First-principles data

## In2AlP2As (P3m1, no. 156)
GGA-PBEsol results
calculated band gap: 0.94 eV